compound  space group  functional  result
YLa2Ga3  P4/mmm  HSE06  elastic modulus C33 91.45 GPa; elastic modulus C44 49.70 GPa; Poisson's ratio ν_H in the Hill approximation 0.248; polycrystalline longitudinal sound velocity 4.149 km/s; transverse wave speed c_T in a polycrystalline solid 2.402 km/s; elastic-constant Debye temperature T_D 270.0 K
SrIr2Si2  I4/mmm  PBEsol  elastic modulus C33 155.9 GPa; elastic modulus C44 92.99 GPa; orientationally averaged unscreened plasma frequency 4.164 eV; bare in-plane plasma frequency ω_p,ab 3.695 eV; c-axis Drude plasma frequency 4.970 eV; orientationally averaged ρλ figure of merit 19.51 10⁻¹⁶ Ω m²
VNi6Sn  P4/mmm  PBEsol  elastic modulus C33 291.1 GPa; elastic modulus C44 112.0 GPa; Poisson's ratio ν_H in the Hill approximation 0.304; polycrystalline longitudinal sound velocity 6.016 km/s; transverse wave speed c_T in a polycrystalline solid 3.191 km/s; elastic-constant Debye temperature T_D 468.9 K
Na2SrGeBr6  R3  PBEsol  elastic modulus C33 29.61 GPa; elastic modulus C44 10.43 GPa; Poisson's ratio ν_H in the Hill approximation 0.343; polycrystalline longitudinal sound velocity 2.957 km/s; transverse wave speed c_T in a polycrystalline solid 1.445 km/s; elastic-constant Debye temperature T_D 153.9 K
VHfCN  I-4m2  PBEsol  elastic modulus C33 570.0 GPa; elastic modulus C44 153.4 GPa; Poisson's ratio ν_H in the Hill approximation 0.220; polycrystalline longitudinal sound velocity 7.191 km/s; transverse wave speed c_T in a polycrystalline solid 4.310 km/s; elastic-constant Debye temperature T_D 650.1 K
Mo2Cu3Ni  P-6m2  r²SCAN  elastic modulus C33 328.3 GPa; elastic modulus C44 52.98 GPa; Poisson's ratio ν_H in the Hill approximation 0.398; polycrystalline longitudinal sound velocity 5.227 km/s; transverse wave speed c_T in a polycrystalline solid 2.155 km/s; elastic-constant Debye temperature T_D 309.1 K
BaAuSn  P63/mmc  PBEsol  elastic modulus C33 47.22 GPa; elastic modulus C44 16.75 GPa; orientationally averaged unscreened plasma frequency 3.924 eV; bare in-plane plasma frequency ω_p,ab 4.642 eV; c-axis Drude plasma frequency 1.759 eV; orientationally averaged ρλ figure of merit 15.29 10⁻¹⁶ Ω m²
In3GaSb4  R3m  PBEsol  elastic modulus C33 84.55 GPa; elastic modulus C44 19.78 GPa; Poisson's ratio ν_H in the Hill approximation 0.287; Vickers hardness (empirical model) 3.320 GPa; polycrystalline longitudinal sound velocity 3.612 km/s; transverse wave speed c_T in a polycrystalline solid 1.973 km/s
BaPd2Ge  R-3m  PBEsol  elastic modulus C33 92.63 GPa; elastic modulus C44 12.48 GPa; orientationally averaged unscreened plasma frequency 5.720 eV; bare in-plane plasma frequency ω_p,ab 6.864 eV; c-axis Drude plasma frequency 1.987 eV; orientationally averaged ρλ figure of merit 11.44 10⁻¹⁶ Ω m²
AuInGa2  P4/mmm  HSE06  elastic modulus C33 77.37 GPa; elastic modulus C44 6.17 GPa; Poisson's ratio ν_H in the Hill approximation 0.450; polycrystalline longitudinal sound velocity 2.554 km/s; transverse wave speed c_T in a polycrystalline solid 0.774 km/s; elastic-constant Debye temperature T_D 96.49 K
Sc2PbHfO6  R3  PBEsol  elastic modulus C33 200.0 GPa; elastic modulus C44 57.68 GPa; Poisson's ratio ν_H in the Hill approximation 0.318; polycrystalline longitudinal sound velocity 5.640 km/s; transverse wave speed c_T in a polycrystalline solid 2.911 km/s; elastic-constant Debye temperature T_D 414.4 K
AlNb2GaSb2  P-4m2  HSE06  elastic modulus C33 237.8 GPa; elastic modulus C44 97.07 GPa; Poisson's ratio ν_H in the Hill approximation 0.229; polycrystalline longitudinal sound velocity 5.669 km/s; transverse wave speed c_T in a polycrystalline solid 3.363 km/s; elastic-constant Debye temperature T_D 414.4 K